DFT results

| Crystal | Symmetry | Theory | Remark | Result |
|---|---|---|---|---|
| Li₂SeI₆ | R3̄ | r²SCAN+rVV10 | - | DOS effective mass md* of the conduction band 4.3 mₑ; effective DOS Nc (T = 300 K) 2.2e+20 per cm³; energy distance from the lowest conduction band to the next 0.00 eV; mh* 1.4 mₑ; hole density-of-states effective mass 5.2 mₑ; effective density of states for holes at T = 300 K 3e+20 per cm³ |
| ZnIrBa₂ | Amm2 | r²SCAN | - | reflectance (λ = 450 nm) 48 %; reflectance (λ = 550 nm) 49 %; reflectance (λ = 633 nm) 51 %; reflectance (λ = 650 nm) 50 % |
| AuCsSiSe₃ | C2/m | r²SCAN+rVV10 | - | n(Cs 5p) per atom summed over filled states 6.0; DOS-weighted average of E − E_VBM over occupied Cs 5p states -8.17 eV; n(Au 5d) per atom summed over filled states 9.6; DOS-weighted average of E − E_VBM over occupied Au 5d states -3.03 eV; n(Si 3p) per atom summed over filled states 2.3; n(Se 4p) per atom summed over filled states 4.6 |
| Zr6FeZn2 | P-62m | r²SCAN | - | elastic shear modulus 34.1 GPa; elastic modulus (E) 91.6 GPa; Poisson's coefficient ν 0.34; D_calc 6.86 g/cm3; bulk modulus 96.4 GPa; universal anisotropy index A^U 0.21 |
| Ag2CrBr6 | P-1 | HSE06 | - | calculated bandgap 0.0 eV |
| CaBiBF₁₀ | P2₁/c | r²SCAN | - | distance between the nearest boron and fluorine atoms 1.40 Å; distance between the nearest bismuth and fluorine atoms 1.97 Å; distance between the nearest calcium and fluorine atoms 2.30 Å |
| PtNi₅Ti₂ | Pbam | r²SCAN | - | Ti 3d projected DOS at the Fermi level (states/eV per Ti atom) 0.31; Ni 3d projected DOS at the Fermi level (states/eV per Ni atom) 0.086; Pt 5d projected DOS at the Fermi level (states/eV per Pt atom) 0.028 |
| Ga₃Ag₂Mg | Pmc2₁ | r²SCAN | - | Ag 4d projected DOS at the Fermi level (states/eV per Ag atom) 0.058; Ga 4s projected DOS at the Fermi level (states/eV per Ga atom) 0.14; Ga 4p projected DOS at the Fermi level (states/eV per Ga atom) 0.32 |
| Zn₂Pt₃Mo | P4/mmm | r²SCAN | - | principal EFG component Vzz at the Zn site -2.38 ×10²¹ V/m²; η of the EFG at Zn 0.00; unsigned quadrupole coupling constant (QCC) of Zn 7.03 MHz; position of the highest-frequency peak in the zinc NQR spectrum 2.11 MHz |
| Ca₆Se₅S | C2/m | r²SCAN+rVV10 | - | energy spacing of the two uppermost valence bands 0.00 eV |
| SnRh₂Ac | R3̄m | r²SCAN | - | average volume per atom 23 Å³/atom |
| PdPtGe2 | P-3m1 | r²SCAN | - | ΔHf -0.4 eV/atom |
| Al₄ThC₄ | I4/m | r²SCAN shifted to the HSE06 gap | - | calculated absorption onset energy minus bandgap 0.49 eV; direct optical absorption onset E_onset at 10 μm⁻¹ 1.91 eV; direct absorption coefficient at 589 nm 9.8 per μm; ideal solar cell efficiency for a 0.5 μm thick absorber with direct absorption only 7.3 % |
| MgTa₂P₆O₂₁ | P2₁/c | r²SCAN | - | mean Bader basin volume V_Bader of Mg 4.6 Å^3; mean Bader basin volume V_Bader of Ta 8.9 Å^3; mean Bader basin volume V_Bader of P 2.8 Å^3; mean Bader basin volume V_Bader of O 16.6 Å^3 |
| Ba4Ag3Zn | Pmm2 | r²SCAN | - | bulk elastic modulus 22 GPa |
| spinel Ni₃O₄ | - | r²SCAN+U | - | interband part of Im ε(ω) at a photon energy of 0.5 eV 7.6; interband part of Im ε(ω) at a photon energy of 0.75 eV 1.8; interband part of Im ε(ω) at a photon energy of 1 eV 3.2; interband part of Im ε(ω) at a photon energy of 1.25 eV 7.0; interband part of Im ε(ω) at a photon energy of 1.5 eV 7.2; interband part of Im ε(ω) at a photon energy of 2 eV 6.2 |
| NH₄CsF₂ | Pnma | r²SCAN shifted to the HSE06 gap | - | real part of the refractive index for E ∥ a at 589 nm 1.46; refractive index nb at 589 nm 1.47; real part of the refractive index for E ∥ c at 589 nm 1.47 |
| NiCu3 | P4/mmm | r²SCAN | metallic, and in good metals electrons carry most of the heat | electronic contribution to the thermal conductivity at 300 K (Wiedemann–Franz law) 240 W/m·K; B/G 2.90; longitudinal sound velocity 5.32 km s⁻¹; S-wave velocity VS 2.58 km s⁻¹; average elastic wave velocity vm 2.90 km s⁻¹; θD 387 K; theoretical minimum κL 1.2 W/m·K |
| CdLiCsF₄ | P2₁/m | r²SCAN | - | convex hull distance ΔE_hull 77 meV/atom; atomisation energy per atom 3.76 eV/atom; D_calc 4.75 g/cm3 |
| Al₄Pd₂Sc₃ | C2/m | r²SCAN | - | reflectance (λ = 450 nm) 42 %; reflectance (λ = 550 nm) 51 %; reflectance (λ = 633 nm) 57 %; reflectance (λ = 650 nm) 58 % |
| K₂RbTe₃ | Cmcm | r²SCAN+rVV10 | - | ΔHf -0.9 eV/atom |
| KTe₃O₆F | R3̄ | r²SCAN shifted to the HSE06 gap | - | static index of refraction (electronic only) 1.97; ε_inf 3.87; n(589 nm) 2.02; long-wavelength Δn 0.167; birefringence Δn at 589 nm 0.189; Vd 24 |
| InNbS2 | P-6m2 | r²SCAN | - | plasma energy ħω_p 2.33 eV; rms band velocity at the Fermi level 3.04 ×10⁵ m/s; ρ0λ product 33.2 ×10⁻¹⁶ Ω m²; lowest free-carrier plasma energy 2.14 eV; largest intraband plasma frequency 2.42 eV; ρλ along the most favorable axis 29.3 ×10⁻¹⁶ Ω m² |
| Ni₂ScCaSi₄ | Amm2 | r²SCAN | - | n(Sc 3d) per atom summed over filled states 1.9; band center ε_3d − EF of occupied Sc states -2.27 eV; n(Ni 3d) per atom summed over filled states 8.9; band center ε_3d − EF of occupied Ni states -2.66 eV; n(Si 3p) per atom summed over filled states 3.2; band center ε_3p − EF of occupied Si states -3.77 eV |